crystal; space group; theory; E_form [eV atom⁻¹]
Ni4TaW3O16; P2; r²SCAN; -2.03